First-principles data

| formula | symmetry | case | method | remark | magnetic moment per atom [μB/atom] | observed |
|---|---|---|---|---|---|---|
| Ni | - | - | WC | doubtful | 0.60 | saturation moment per atom = 0.6 μB (fcc) |
| Fe2Co2PdNi3 | Pmm2 | +3% shear strain between [100] and [010] | DFT-PBEsol | - | 1.38 | - |